Simulation summary

oxygen-vacancy–fluorine complex near the interface of an amorphous HfO2 film on amorphous SiO2, distance from interface 1 into the amorphous HfO2: 1.2 Å by r2SCAN meta-GGA (remark: one site in one model; a nearby site is lower; a lower state of another sort isn't counted; a lower structure may be missing; includes a wider rearrangement of the stack; not checked against measurements) → binding energy (positive if bound) relative to interstitial F 4.7 Å into the amorphous HfO2 (Fermi level at the VBM of amorphous HfO2) 2.05 eV